DFT results

Calculations on Pb5CdS3Te3 (space group P3m1) with r²SCAN yield a hole mass (harmonic mean over directions) of 0.379 m_e and a median energy of the optical transitions of 2.688 eV.
Calculations on C3H5N9 (space group P-1) (-3% (001) biaxial strain) with r²SCAN+D3(BJ) (remark: doubtful) yield a hole mass (harmonic mean over directions) of 5.219 m_e.
With r²SCAN+D3(BJ), we obtain for Ga4TeSe2S (space group P3m1) a hole mass (harmonic mean over directions) of 0.275 m_e.
With HSE06+D3, we obtain for GeBr4 (space group I-42m) (remark: doubtful) a hole mass (harmonic mean over directions) of 2.111 m_e.
With r²SCAN+rVV10, we obtain for alpha-NiMoO4 (+2.4% biaxial strain in (100), no Poisson relaxation) (remark: doubtful) a hole mass (harmonic mean over directions) of 4.232 m_e.
Calculations on LiIn2GaI4 (space group P2/m) with GAM yield a hole mass (harmonic mean over directions) of 0.387 m_e.
Calculations on ZnTe (space group F-43m) (+1.2% shear strain between [110] and [001]) with MS-B86bl yield a hole mass (harmonic mean over directions) of 0.196 m_e, an energy relative to the unstrained cell of 0.519 meV/atom and a shear stress of 0.445 GPa. In the lab, unstrained ZnTe (F-43m) shows a hole mass of 0.68 m_e.
With r²SCAN, we obtain for Sn2BiScSe2S3 (space group Cm) (+3.6% biaxial strain in (001), no Poisson relaxation) a hole mass (harmonic mean over directions) of 0.417 m_e, an energy relative to the unstrained cell of 19.26 meV/atom and a mean in-plane stress, positive in tension of 2.920 GPa.